DFT results

* atomic F adlayer on the Co/Si-terminated CoSi2(110) surface, 9.9 × 10¹⁴ F atoms/cm²: r2SCAN+rVV10 on rescaled rev-vdW-DF2 geometries (remark: the same calculation in rev-vdW-DF2 missed its lab check on pure metals; the layer reconstructs the surface, and other reconstructions may be lower; metastable, as a structure with a displaced host atom lies lower) average binding energy per F with μ_F = E(HF, g) − ½ E(H2, g), negative if exothermic -1.18 eV
* adsorbed layer of atomic fluorine on the Sc-terminated ScSi(010) surface, axes c < a < b, 10.3 F atoms/nm²: r2SCAN+rVV10 on rescaled rev-vdW-DF2 geometries (remark: the same calculation in rev-vdW-DF2 missed its lab check on pure metals) average binding energy per F with μ_F = E(HF, g) − ½ E(H2, g), negative if exothermic -2.18 eV
* adsorbed layer of atomic fluorine on the Al-terminated NiAl(100) surface, 4.5 × 10¹⁴ F atoms/cm²: rev-vdW-DF2 (remark: this method missed its lab check on pure metals; the clean slab may be magnetic; metastable, as a structure with another adatom moved lies lower) average binding energy per F with μ_F = E(HF, g) − ½ E(H2, g), negative if exothermic -2.09 eV